Computed values

* Hf3Si2 in #127: GGA-PBEsol mean atomic volume 17.6 Å³ per atom